Calculated properties

DFT (PBEsol) run on Al4CuCo2(101) surface (space group I4/mmm, tetragonal), film 11.0 angstroms in thickness finished: near-Fermi-level density of states (DOS, window half-width ≈ 0.2 eV) = 0.754 states/eV per atom, spin polarisation near the Fermi level = -26.84 %, largest local spin magnetic moment μ_spin = 1.329 μ_B